Calculated properties

Q: What does BLYP give for the (100) surface of LaNiGe in P4/nmm (8.4 Å film)?
A: The work function φ is 2.17 eV.

Task: estimate the DFT-r2SCAN result for the Ga1 In5 Y6(010) surface in Cmmm (t$_{film}$ = 15.6 Å).
Answer: work function φ 3.82 eV

Task: estimate the mBEEF result for a (110) film of Sr3Zn2Sn4 (about 9 Å thick (on the ordered crystal's own axes), with Pb for the outermost Sn).
Answer: work function φ 3.29 eV

Task: estimate the optB86b-vdW result for the (110) surface of Cr2FeAl in F-43m (4.0 Å film) (remark: doubtful).
Answer: work function φ 4.77 eV

Task: estimate the rMS-RPBEl result for a (010) film of Hf2ZrIn3 (about 13 Å thick ({110} on the underlying tetragonal axes), with Ga for the outermost In).
Answer: work function φ 3.58 eV

Task: estimate the r2SCAN+D3(BJ)-ATM result for the Sn5 Te6(110) surface in C2/m (t$_{film}$ = 12.4 Å).
Answer: work function φ 4.69 eV

Task: estimate the vdW-DF3-opt1 result for the La4 Sc1 Y4(100) surface in I4/mmm (t$_{film}$ = 10.6 Å).
Answer: work function φ 3.14 eV

Q: What does DFT-HSE06 give for the (11-20) surface of LaAg2Zn in R-3m (9.1 Å film)?
A: The work function φ is 3.57 eV.